DFT results

r²SCAN on r²SCAN+rVV10 geometries predicts that a β-Ga2O3(100) slab in vacuum (6 cation layers, bulk space group C2/m) (indexed on a 12.2 × 3.0 × 5.8 Å cell, 2×1 cell, bare, doped with 1 Mg for Ga and 1 interstitial H per 35 Å² cell, dopants in the second cation layer) (remark: not checked against measurements) has a solution energy (taking up rock-salt MgO and H2O and giving off β-Ga2O3) of -0.117 eV per Mg and a doping-induced shift of the dopant-side vacuum level relative to the far-side vacuum level of 0.10 eV. one-shot HSE06 on r²SCAN+rVV10 orbitals and geometries predicts that a free-standing (-111) film of 6 cation layers cut from monoclinic (P21/c) ZrO2 (bare, doped with 1 Mg for Zr and 1 O vacancy per 44 Å² cell, dopants in the outermost cation layer) (remark: not checked against measurements) has a solution energy of Mg taking up rock-salt MgO and giving off monoclinic ZrO2 of 0.286 eV per Mg.